Simulation summary

According to r2SCAN ΔSCF on r2SCAN+rVV10 geometries, a surface Si atom (bonded to 3 Si, and to Si of the adsorbate; 1.0 Å below the adsorbate-free surface's top heavy atom) beside reacted SiMe3Cl (split into C3H9Si (on Si) and Cl (on Si)) on (2×2) adatom and rest-atom reconstruction of bare Si(111) (adsorbate coverage of 0.65 per nm²) (remark: its lab check passed, but had no case like this; the real surface's full reconstruction is left out; other products may be lower) has a binding energy Eb of the silicon 2p3/2 level with respect to the vacuum level of the surface without adsorbates (calibrated to one measured line) of 103.92 eV, a silicon 2p3/2 core-electron binding energy shift (ΔCEBE) from the same level in the substrate of -0.15 eV, a Si 2p3/2 initial-state shift vs. the substrate line of -0.31 eV and a final-state (screening) contribution to the Si 2p3/2 binding energy shift from the substrate line of 0.16 eV.
At the PBEsol ΔSCF on r2SCAN+rVV10 geometries level, a surface Si atom (bonded to Cl and Ge, and to 2 O of the adsorbate; 1.2 Å below the adsorbate-free surface's top heavy atom) beside reacted O3 (split into 2 × O (on Si) and O (on Ge and Si)) on chlorine-passivated Si0.5Ge0.5(100)-2×1 surface (one Cl on each dimer atom) (adsorbate coverage of 0.82 per nm²) (remark: one random arrangement of the alloy; other products may be lower) shows a binding energy Eb of the silicon 2p3/2 level with respect to the vacuum level of the surface without adsorbates (calibrated to one measured line) of 107.12 eV and a silicon 2p3/2 core-electron binding energy shift (ΔCEBE) from the same level in the substrate of 1.75 eV.